Calculated properties

| Formula | Space group | Case | Method | Remark | Result |
|---|---|---|---|---|---|
| non-crystalline In–Ga–Zn oxide with [In]:[Ga]:[Zn] = 10:1:1 | - | Ga atom (bonded to 5 O; 2.47 Å from the defect) at an O vacancy holding two H (charge +2; as one H on metal and a hydroxyl; the missing O was bonded to 3 In and 1 Zn; nearest metals In at 1.9 Å, In at 2.3 Å, Zn at 2.6 Å, In at 2.8 Å and In at 3.4 Å) | HSE06 on r2SCAN geometries | such values missed their lab check; a learned potential made the glass | ⁷¹Ga NMR quadrupolar coupling parameter C_Q -14.7 MHz |
| gaseous AlH2Br⁺ | - | doublet, cation of: bromodihydridoaluminium | ωB97X-D3(BJ) | - | zero-point energy 0.338 eV |
| protonolysis reaction NbF<sub>5</sub>(g) + CH<sub>3</sub>OH(g) → Nb(CH<sub>3</sub>O)F<sub>4</sub>(g) + HF(g) | - | - | ωB97M-V//ωB97X-D3(BJ) | this method missed its lab check on activation energies; the saddle lies below the separated products | enthalpy barrier at 298 K with respect to the free reactants on the singlet potential energy surface -4.3 kJ/mol |
| the reaction CH2OH* → CH2* + OH* on Al-terminated Al3Ti(110) | - | - | RPBE//rev-vdW-DF2 | not checked against measurements | ΔE<sub>r</sub> (each adsorbed species calculated separately) -1.25 eV |
| gas-phase abstraction pathway from WF<sub>6</sub> + H to WF<sub>5</sub> + HF | - | - | PBE0-D3(BJ)//ωB97X-D3(BJ) | the same calculation in ωB97M-V missed its lab check on transition metals' reaction enthalpies; strong spin-orbit coupling is left out | ΔH<sub>rxn</sub> at 298 K -59.7 kJ/mol |
| Ru(CH<sub>3</sub>C(CH<sub>2</sub>)C(CH<sub>2</sub>)CH<sub>2</sub>)* → Ru* + CH<sub>3</sub>C(CH<sub>2</sub>)C(CH<sub>2</sub>)CH<sub>2</sub>* on the Al-terminated RuAl(100) surface | - | - | harmonic transition-state theory on optB88-vdW//rev-vdW-DF2 | the same calculation in rev-vdW-DF2 missed its lab check on barriers; DFT didn't follow the whole path | log10 of the rate constant of the forward reaction in s⁻¹ at 200 °C -1.6; log10 of the rate constant of the forward reaction in s⁻¹ at 300 °C 1.1; log10 of the rate constant of the forward reaction in s⁻¹ at 400 °C 3.0; lg(k<sub>rev</sub>/s⁻¹) at 300 °C, site-normalised, unit coverages 5.7 |
| clean molybdenum (110) versus OH-terminated amorphous SiO<sub>2</sub> (4.1 OH/nm²) | - | initial uptake of Mo(CO)6 after the inhibitor benzenethiol (100 Pa; a layer with a one-molecule gap in each cell wherever it stays), precursor at 10 Pa | transition-state theory on optB88-vdW//r2SCAN+rVV10 (no better than guessing on published processes) | r2SCAN+rVV10 missed its lab check on sticking probabilities; first steps on ideal surfaces, not a film's selectivity; one patch of a glass that a learned potential made; the slab has a lower form; this approach missed its lab check on selectivity; uptake on Mo(110) may be too high | log10 of the Mo(110)/SiO<sub>2</sub> uptake rate ratio at 150 °C 7.1; log10 of the Mo(110)/SiO<sub>2</sub> uptake rate ratio at 250 °C 6.6; log10 of the Mo(110)/SiO<sub>2</sub> uptake rate ratio at 350 °C 6.2 |
| 4H-SiC | P63mc | Cl on C's site next to a vacancy of Si, 4H polytype, charge 0, spin 1/2, on the hexagonal site of C and the quasi-cubic site of Si, about C1 symmetry, nucleus: Cl with 3 Si at 2.26 to 2.28 Å, part of the defect, 3.02 Å from the atom with the most spin | r2SCAN on HSE06 geometries | - | ³⁵Cl nuclear quadrupole coupling constant e²qQ/h 16.2 MHz; atomic spin population (Voronoi partitioning) 0.011 electrons |
| bare Ge(100) p(2×2) surface with tilted dimers | - | surface Ge atom (bonded to 3 Ge, and to Cl of the adsorbate; 0.5 Å below the adsorbate-free surface's top heavy atom; one of 2 alike) beside reacted Cl2 (split into 2 × Cl (on Ge)), coverage 0.78 per nm² | HSE06 ΔSCF on r2SCAN+rVV10 geometries | a 3p hole stands in for the 3d one; other products may be lower | E<sub>B</sub>(Ge 3d5/2) (adsorbate-free surface E<sub>vac</sub> = 0, calibrated to one experimental line) 34.29 eV; Ge 3d5/2 BE shift from the substrate signal 0.47 eV |
| amorphous In-Ga-Zn oxide (In:Ga:Zn = 2:2:1) | - | Ga atom (bonded to 4 O at 1.82 to 1.87 Å) (the lower in coupling of 2 such), defect-free, quenched sample 8 | r2SCAN with semicore states | such values missed their lab check; a learned potential made the glass | ⁷¹Ga NMR quadrupolar coupling parameter C_Q 18.4 MHz |
| peroxo defect of charge +2 arising from hole self-trapping in noncrystalline In-Zn oxide (In:Zn molar ratio 2:1) | - | on atoms within a few Å of an O site at the top of the valence band, originally bonded to Zn at 1.91 Å, Zn at 2.13 Å, In at 2.14 Å, In at 2.18 Å, Fermi level at the conduction band minimum, against the perfect film | HISS | a learned potential made the glass; not checked against measurements, and a related check on crystals missed; one site in one model; includes a lasting rearrangement of the glass | defect formation energy, q = +2 2.73 eV |
| TiN(111), with a full layer of O in the places of the next N, and H on one O in three | - | C atom (in C7H18NSi, which has no bond to the surface; bonded to 3 H and Si; C-Si 1.87 Å) of reacted trimethyl(pyrrolidino)silane (turned into C7H18NSi (with H from the slab, with no bond to the surface)), coverage 1.08 per nm² | RPBE ΔSCF on r2SCAN+rVV10 geometries | its lab check passed, but had no case like this; an idealized termination; other products may be lower; a charge-transfer final state, so the main line may lie higher | C 1s core-level binding energy (CLBE, Fermi-level reference, aligned to one measured peak) 286.05 eV |